Simulation summary

Compound	Case	Method	Remark	Result
gaseous HNSi	name: iminosilylene	ωB97M-V//ωB97X-D3(BJ)	-	multiplicity of the electronic ground state 1
gaseous MnH(CO)⁻	anion of: carbonylhydridomanganese	ωB97M-V//ωB97X-D3(BJ)	spin-contaminated	multiplicity of the electronic ground state 4
gaseous Ir(dmap)3	dmap: 1-dimethylamino-2-propoxo	ωB97M-V//PBE0-D3(BJ)	-	ground-state spin multiplicity (2S+1) 1
gaseous CoCl2(NCMe)⁺	cation of: (acetonitrile)dichlorocobalt	ωB97M-V//ωB97X-D3(BJ)	-	multiplicity of the electronic ground state 5
gaseous MoMeF	name: fluoro(methyl)molybdenum	ωB97M-V//ωB97X-D3(BJ)	-	multiplicity of the electronic ground state 5
gaseous NiCl2(SMe2)	-	ωB97M-V//PBE0-D3(BJ)	-	ground-state spin multiplicity (2S+1) 3
gaseous MoOF2⁻	anion of: difluorooxomolybdenum	ωB97M-V//ωB97X-D3(BJ)	-	multiplicity of the electronic ground state 2
gaseous MoCl3(OiPr)	name: trichloro(isopropoxo)molybdenum	ωB97M-V//ωB97X-D3(BJ)	-	multiplicity of the electronic ground state 3
gaseous Fe(O2CH)2	name: bis(formato)iron	ωB97M-V//ωB97X-D3(BJ)	-	multiplicity of the electronic ground state 5
gaseous MoCpCl⁺	cation of: chloro(cyclopentadienyl)molybdenum	ωB97M-V//ωB97X-D3(BJ)	-	multiplicity of the electronic ground state 4
gaseous As(SiH3)2⁺	rearranged, cation of: bis(silyl)arsenic	ωB97M-V//ωB97X-D3(BJ)	-	multiplicity of the electronic ground state 1
gaseous ZrH2Cl⁺	cation of: chlorodihydridozirconium	ωB97M-V//ωB97X-D3(BJ)	-	multiplicity of the electronic ground state 1
gaseous AsH	-	ωB97M-V//PBE0-D3(BJ)	-	ground-state spin multiplicity (2S+1) 3
gaseous WCl2(NH2)	name: amidodichlorotungsten	ωB97M-V//ωB97X-D3(BJ)	-	multiplicity of the electronic ground state 4
gaseous RuMe2	name: dimethylruthenium	ωB97M-V//ωB97X-D3(BJ)	-	multiplicity of the electronic ground state 3
gaseous MoF(NH2)	name: amidofluoromolybdenum	ωB97M-V//ωB97X-D3(BJ)	-	multiplicity of the electronic ground state 5
gaseous PdCl⁺	cation of: palladium monochloride	ωB97M-V//ωB97X-D3(BJ)	-	multiplicity of the electronic ground state 3
gaseous FeCl(CO)2	name: dicarbonylchloroiron	ωB97M-V//ωB97X-D3(BJ)	a ground state's spin is unsure	multiplicity of the electronic ground state 4
gaseous Mo(CH3O)Cl4	-	ωB97M-V//ωB97X-D3(BJ)	-	ground-state spin multiplicity (2S+1) 2
gaseous PtI4	-	ωB97M-V//PBE0-D3(BJ)	spin-contaminated; the program warned about an electronic state; a species has a lower, rearranged form	ground-state spin multiplicity (2S+1) 1
gaseous SiMe(SH)	name: methyl(sulfanyl)silicon	ωB97M-V//ωB97X-D3(BJ)	-	multiplicity of the electronic ground state 1
gaseous RhCp(CO)	name: carbonyl(cyclopentadienyl)rhodium	ωB97M-V//ωB97X-D3(BJ)	a ground state's spin is unsure	multiplicity of the electronic ground state 1
gaseous CHBrI⁻	anion of: bromoiodomethyl radical	ωB97M-V//ωB97X-D3(BJ)	-	multiplicity of the electronic ground state 1
gaseous hfac⁺	rearranged, cation of: the neutral radical of the hexafluoroacetylacetonato ligand	ωB97M-V//ωB97X-D3(BJ)	the ion is at best metastable	multiplicity of the electronic ground state 1